Crystal & Space group & Functional & Mean atomic volume [Å³/atom] \\
\hline
Sc$_{2}$Be$_{4}$Zn$_{3}$Mg$_{3}$Na$_{2}$Se$_{14}$ & Pm & HSEsol & 20.7 \\